HgCd3O4 (space group Pmmm, orthorhombic) by r2SCAN+D3(BJ)+SOC => atomic volume 13 Å³/atom
B3 BeS, under 4.5 GPa by LDA => atomic volume 13 Å³/atom
alpha-O (space group C2/m), at 1.5 GPa by PBEsol+D3(BJ) => magnetic moment 1.0 μ_B/atom
HfZrAl2 (space group Amm2, orthorhombic) by PET-OMAD-S (machine-learned potential) => lowest Γ-point phonon frequency excluding acoustic modes (imaginary reported as negative) 114.7 cm⁻¹
In2Al3PAs4 (space group I-4m2) by r2SCAN => ε_s 12
LaY3Pd4O10 (space group Pm, monoclinic), +2.4% biaxial strain parallel to (001), zero out-of-plane strain by r2SCAN => lowest Γ-point phonon frequency excluding acoustic modes (imaginary reported as negative) 82.31 cm⁻¹, direction-averaged optical dielectric constant 6.603, mean long-wavelength refractive index 2.570
Mg2Be3S2Se3 (space group R3m, rhombohedral) by r2SCAN => enthalpy of formation -1.2 eV atom⁻¹
Mo6RuCo (space group Pm-3, cubic) by r2SCAN+rVV10 => calculated energy band gap 0.0 eV
SrGa4O7 (space group C2/c), +1.5% uniaxial strain along [010], other dimensions held by r2SCAN => E(ε) − E(0) 1.601 meV/atom, σ (uniaxial, tension positive) 2.401 GPa
FeCoS2 (space group P-4m2) by HSE06+D3(BJ) => density of electronic states g(E) within roughly 0.4 eV on either side of the Fermi level 0.260 states/eV per atom, maximum phonon frequency at Γ (simulation cell) 455.4 cm⁻¹, ΔH_mix relative to FeS (P4/nmm) and CoS (P4/nmm) -18.29 meV/atom
NiGe2 (space group Pnnm) by PBEsol => enthalpy of formation -0.2 eV atom⁻¹
Mg2Zn3S3Te2 (space group R3m) by PET-OMAD-S (machine-learned potential) => modulus of rigidity (Hill average) 18.05 GPa, Hill Young's modulus E_H 48.67 GPa, stiffness matrix element C11 80.87 GPa, stiffness matrix element C12 40.25 GPa, stiffness matrix element C13 35.05 GPa, stiffness matrix element C33 98.53 GPa
Lu2ZrRh (space group P4/mmm), on the lattice of Hf2ZrRh by r2SCAN => mean nearest-neighbour distance 2.884 Å, average of the 13 shortest interatomic distances from the Lu site 3.076 Å
V4CrFe (space group P4/mmm, tetragonal), under biaxial strain of +1% in the (001) plane by WC => density of electronic states g(E) within roughly 0.2 eV on either side of the Fermi level 0.715 states/eV per atom
ScAlO3 (space group R32, rhombohedral) by optB88-vdW (remark: doubtful) => m_h* (harmonic average over directions) 1.793 m₀
SrEuIr4Ge4 (space group Cmmm, orthorhombic) by r2SCAN => v_L (polycrystal) 4.334 km/s, isotropic aggregate V_S 2.579 km/s, elastic-constant Debye temperature T_D 320.4 K